Compound; Symmetry; Method; Mean free path of electrons at 300 K in r2SCAN [nm]
La2AlSi3; Imm2; phonons alone in r2SCAN, at 300 K; 10.0
SrCu2; P6/mmm; phonons alone in r2SCAN, at 300 K; 19.6